Simulation summary

compound, space group, system, functional, remark, CBM effective mass [m_0], lab value
AlB2N3, "I-4m2, #119", "biaxial ε∥ = +1.6%, (001) plane", PBEsol, -, 0.39, -
zinc-blende Si0.5Ge0.5, "F-43m, #216", "biaxial ε∥ = -0.5%, (001) plane", WC, -, 0.26, -
zinc-blende beryllium telluride, -, [111] axis strained uniaxially by +0.5%, PBE+D3(BJ), -, 0.29, -
AlBAs2, "P-4m2, #115", "biaxial ε∥ = +2%, (001) plane", PBEsol, -, 0.55, -
antifluorite lithium oxide, -, P = 5 GPa, GLLB-SC, -, 0.57, -
Ag2AlInTe4, "I-4, #82", -, r2SCAN+rVV10, -, 0.10, -
ordered Sc0.5In0.5N, "P-4m2, #115", -, rSCAN, -, 0.28, -
monoclinic ZrO2, P21/c, at 3 GPa, TASK, -, 1.38, -
cubic boron arsenide, -, "biaxial ε∥ = -1.2%, (001) plane", GFN1-xTB (tight binding), -, 0.35, -
HfSiC2, "P3m1, #156", [1-100] axis strained uniaxially by +3%, PBEsol, -, 0.32, -
CuAu-ordered Ga0.5Al0.5N, -, -, TPSS, -, 0.24, -
ScInGaN3, P3m1, -, PW91, -, 0.37, -
cubic mercuric fluoride, -, P = 3 GPa, r2SCAN, -, 0.31, -
MgZnO2, P4/mmm, +1.2% biaxial strain in the (001) plane, PBEsol, -, 0.23, -
ZrSiC2, "P3m1, #156", [11-20] axis strained uniaxially by +2.4%, PBE, doubtful, 0.28, -
pyrite FeS2, Pa-3, at 15 GPa, PBEsol, doubtful: the gap is so narrow that the bands may be inverted, 0.31, -
B1 cesium fluoride, -, -, PBE, -, 0.43, -
O3-NaCoO2, R-3m, +1% biaxial strain in the (0001) plane, r2SCAN, -, 1.20, -
aluminum nitride, -, "biaxial ε∥ = +1%, (0001) plane", LDA, -, 0.33, -
cadmium telluride, -, "+2.4% (001) biaxial strain, out-of-plane dimension fixed", PBE+D3(BJ)+SOC, doubtful: the gap is so narrow that the bands may be inverted, 0.04, unstrained CdTe (F-43m): electron mass = 0.1 m_e (298 K)
ScAlN2, P3m1, -, PBE, doubtful, 0.30, -
PbFCl-type SrFCl, -, -, PBE+D3, -, 0.54, -
GaAl2SbAs2, "I-4m2, #119", -, PBE, -, 0.06, -
BN, F-43m, +1% biaxial strain in the (111) plane, PBE, -, 0.39, -